Calculated properties

When Br6K2PbSn (space group P4/mmm) (constrained to the K2PbSnI6 lattice) is calculated with PBE, the hole mass (harmonic mean over directions) is 0.230 m_e.
When KNaGa2Te4 (space group I422) is calculated with MACE-MPA-0 (machine-learned potential), the volume is 31.8 Å³/atom.
We ran MACE-MPA-0 (machine-learned potential) on GeSi11 (space group Pmm2) (uniaxial strain ∥ [010]: +3%, transverse dimensions constant) and found that its energy relative to the unstrained cell is 8.734 meV/atom and its uniaxial stress, positive in tension is 4.408 GPa.
We ran HSE03 on an atomically thin sheet of CaH4MgO4 and found that its theoretical smallest direct gap is 4.626 eV.
When Al2CPTl (space group P4mm) is calculated with PBEsol (remark: doubtful: the gap is so narrow that the bands may be crossed or inverted), the theoretical smallest direct gap is 0.836 eV.
We ran PBEsol on Li3GeC2 (space group Imm2) and found that its mean electron effective mass is 0.80 m_e.
When HZO (HfZrO4) (space group P-4m2) (under biaxial strain of -2.25% in the (001) plane) is calculated with PBE, the theoretical smallest direct gap is 4.489 eV.
We ran LDA on AlInP2 (space group P3m1) and found that its volume is 22.6 Å³/atom.
When B2 nickel monoaluminide (space group Pm-3m) is calculated with r2SCAN, the density of states within about 0.2 eV of the Fermi level is 0.406 states/eV per atom and the mean Fermi velocity is 7.100 10⁵ m/s.
When Fe6Ni5Pt (space group P4/mmm) (uniaxially strained by +0.8% along [110]) is calculated with EAM (force field), the volume is 11.5 Å³/atom.
We ran PBE on alpha-zinc phosphide (uniaxially strained by -1% along [110]) (remark: doubtful: the gap is so narrow that the bands may be inverted) and found that its mean electron effective mass is 0.15 m_e.
We ran PBEsol on FV2 (space group Fmmm) (remark: without LO-TO splitting) and found that its highest zone-center phonon frequency is 511 cm-1.